DFT results

revPBE+D3 gives SrO2H2 in Pnma a formation energy of -1.86 eV per atom. Experiment gives it a formation enthalpy of -959 kJ/mol (298 K).